ωB97M-V/SMD//B3LYP-D4 with 12 explicit outer waters gives the aqueous equilibrium [SiF4(OH)(H2O)]⁻ ⇌ [SiF4(OH)2]²⁻ + H⁺ (remark: this method missed its lab check; the method's mean absolute error on like measurements is 1.6 log units) a pKa at 25 °C of 8.8 and a standard Gibbs energy of reaction at 25 °C of 50.5 kJ/mol.